Simulation summary

crystal	system	method	remark	result
amorphous Ga-Zn oxide (Ga:Zn = 1:1)	O atom (bonded to 2 Ga and 1 Zn; 3.80 Å from the defect) at interstitial H (charge -1; as a hydroxyl; nearest metals Zn at 2.4 Å, Zn at 2.4 Å, Zn at 2.5 Å, Zn at 2.6 Å and Ga at 2.7 Å)	LAK on r2SCAN geometries	such values missed their lab check; a learned potential made the glass; metals trap two of the electrons; includes a lasting rearrangement of the glass	quadrupole coupling C_Q of ¹⁷O 4.65 MHz
amorphous gallium-zinc oxide (2:1 Ga:Zn)	O atom (bonded to 3 Ga; 2.77 Å from the defect) at an O vacancy holding one H (charge -1; as H on metal; the missing O was bonded to 3 Ga; nearest metals Ga at 1.5 Å, Ga at 1.7 Å, Ga at 2.1 Å, Zn at 3.6 Å and Ga at 3.6 Å)	HSE06 on r2SCAN geometries	such values missed their lab check; a learned potential made the glass; metals trap two of the electrons	quadrupole coupling C_Q of ¹⁷O 7.05 MHz
amorphous In-Ga-Zn-O (In:Ga:Zn = 1:4:1)	O atom (bonded to 4 Ga at 1.97 to 2.11 Å), pristine structure from quench run 7	LAK on r2SCAN geometries	such values missed their lab check; a learned potential made the glass	quadrupole coupling C_Q of ¹⁷O 1.44 MHz
amorphous In-Ga-Zn oxide (In:Ga:Zn = 1:1:4)	O atom (bonded to 1 Ga and 3 Zn; 3.37 Å from the defect) at an O vacancy (charge +2; the missing O was bonded to 1 Ga and 3 Zn; nearest metals Ga at 1.8 Å, Zn at 2.0 Å, Zn at 2.3 Å, Zn at 2.5 Å and Ga at 2.9 Å)	r2SCAN	such values missed their lab check; a learned potential made the glass	quadrupole coupling C_Q of ¹⁷O -1.86 MHz; field-gradient asymmetry η 0.33
amorphous In-Ga-Zn-O (In:Ga:Zn = 4:1:1)	O atom (bonded to 3 In and 1 Ga; 2.39 Å from the defect) at interstitial H (charge -1; as a hydroxyl; nearest metals In at 2.6 Å, In at 2.7 Å, In at 2.8 Å, Zn at 3.2 Å and In at 3.2 Å)	HSE06 on r2SCAN geometries	such values missed their lab check; a learned potential made the glass; it may ionize in a larger cell; metals trap two of the electrons, and in HSE06 such forms are almost never as stable as charge +1	quadrupole coupling C_Q of ¹⁷O -5.02 MHz
amorphous In-Ga-Zn-O (In:Ga:Zn = 3:1:1)	O atom (bonded to 1 In, 1 Ga and 1 Zn; 2.76 Å from the defect) at an O vacancy with one H 2.9 Å away (charge -1; as H on metal; the missing O was bonded to 2 In, 1 Ga and 1 Zn; the metals nearest to the vacant site are In at 1.4 Å, Ga at 1.7 Å, In at 2.5 Å, Zn at 2.5 Å and In at 3.6 Å)	r2SCAN	such values missed their lab check; a learned potential made the glass; metals trap two of the electrons, and in HSE06 such forms are almost never as stable as charge +1	quadrupole coupling C_Q of ¹⁷O 4.19 MHz; field-gradient asymmetry η 0.71
amorphous Ga2O3	O atom (bonded to 3 Ga; 3.12 Å from the defect) at interstitial H (charge +1; as a hydroxyl; nearest metals Ga at 2.5 Å, Ga at 2.5 Å, Ga at 2.6 Å, Ga at 2.8 Å and Ga at 2.8 Å)	r2SCAN	such values missed their lab check; a learned potential made the glass	quadrupole coupling C_Q of ¹⁷O 5.58 MHz; field-gradient asymmetry η 0.27
amorphous In-Ga-Zn-O (In:Ga:Zn = 1:3:6)	O atom (bonded to 2 Ga and 1 Zn; 3.94 Å from the defect) at an O vacancy (charge 0; the missing O was bonded to 1 In, 1 Ga and 2 Zn; nearest metals Zn at 1.6 Å, Zn at 1.7 Å, In at 2.2 Å, Ga at 2.4 Å and Zn at 2.8 Å)	HSE06 on r2SCAN geometries	such values missed their lab check; a learned potential made the glass	quadrupole coupling C_Q of ¹⁷O 4.65 MHz
amorphous indium-zinc oxide (1:5 In:Zn)	O atom (bonded to 1 In and 3 Zn; 2.99 Å from the defect) at interstitial H (charge +1; as a hydroxyl; nearest metals Zn at 2.3 Å, Zn at 2.3 Å, Zn at 2.6 Å, Zn at 2.6 Å and Zn at 2.7 Å)	HSE06 on r2SCAN geometries	such values missed their lab check; a learned potential made the glass	quadrupole coupling C_Q of ¹⁷O -1.70 MHz
amorphous In-Ga-Zn-O (In:Ga:Zn = 1:2:1)	O atom (bonded to 3 Ga and 1 Zn; 3.10 Å from the defect) at interstitial H (charge +1; as a hydroxyl; nearest metals Ga at 2.4 Å, Ga at 2.5 Å, Zn at 2.9 Å, In at 3.1 Å and Ga at 3.2 Å)	r2SCAN	such values missed their lab check; a learned potential made the glass	quadrupole coupling C_Q of ¹⁷O -2.37 MHz; field-gradient asymmetry η 0.23
amorphous In-Zn oxide (In:Zn = 2:1)	O atom (bonded to 3 In and 1 Zn; 2.86 Å from the defect) at an O vacancy holding one H (charge -1; as H on metal; the missing O was bonded to 3 In and 1 Zn; nearest metals In at 1.9 Å, In at 2.1 Å, In at 2.6 Å, Zn at 2.7 Å and In at 2.9 Å)	LAK on r2SCAN geometries	such values missed their lab check; a learned potential made the glass; it may ionize in a larger cell; metals trap two of the electrons, and in HSE06 such forms are almost never as stable as charge +1	quadrupole coupling C_Q of ¹⁷O -1.15 MHz
amorphous indium-gallium oxide (1:1 In:Ga)	O atom (bonded to 3 In; 2.70 Å from the defect) at interstitial H (charge -1; as a hydroxyl; nearest metals Ga at 2.6 Å, In at 2.7 Å, In at 2.9 Å, In at 2.9 Å and Ga at 2.9 Å)	HSE06 on r2SCAN geometries	such values missed their lab check; a learned potential made the glass; metals trap two of the electrons, and in HSE06 such forms are almost never as stable as charge +1	quadrupole coupling C_Q of ¹⁷O -4.18 MHz
amorphous gallium-zinc oxide (5:1 Ga:Zn)	O atom (bonded to 3 Ga; 3.29 Å from the defect) at an O vacancy holding one H (charge +1; as H on metal; the missing O was bonded to 3 Ga; nearest metals Ga at 1.8 Å, Ga at 2.1 Å, Ga at 2.9 Å, Ga at 3.1 Å and Ga at 3.7 Å)	HSE06 on r2SCAN geometries	such values missed their lab check; a learned potential made the glass; includes a lasting rearrangement of the glass	quadrupole coupling C_Q of ¹⁷O 6.36 MHz
amorphous indium-zinc oxide (5:1 In:Zn)	O atom (bonded to 2 In and 1 Zn; 1.56 Å from the defect) at interstitial H (charge -1; as a hydroxyl; nearest metals Zn at 2.3 Å, Zn at 2.6 Å, In at 2.7 Å, In at 2.7 Å and In at 3.0 Å)	LAK on r2SCAN geometries	such values missed their lab check; a learned potential made the glass; it may ionize in a larger cell; metals trap two of the electrons, and in HSE06 such forms are almost never as stable as charge +1; includes a lasting rearrangement of the glass; the sign means little, as η is near 1	quadrupole coupling C_Q of ¹⁷O 3.16 MHz
amorphous In-Ga-Zn oxide (In:Ga:Zn = 2:1:3)	O atom (bonded to 1 In, 2 Ga and 1 Zn; 3.51 Å from the defect) at interstitial H (charge +1; as a hydroxyl; nearest metals Zn at 2.3 Å, Ga at 2.5 Å, Ga at 2.6 Å, In at 2.6 Å and In at 2.9 Å)	r2SCAN	such values missed their lab check; a learned potential made the glass	quadrupole coupling C_Q of ¹⁷O -1.81 MHz; field-gradient asymmetry η 0.48
amorphous In-Ga-Zn-O (In:Ga:Zn = 2:3:1)	O atom (bonded to 1 In and 2 Ga at 1.82 to 2.10 Å), pristine structure from quench run 7	r2SCAN with semicore states	such values missed their lab check; a learned potential made the glass	quadrupole coupling C_Q of ¹⁷O 5.17 MHz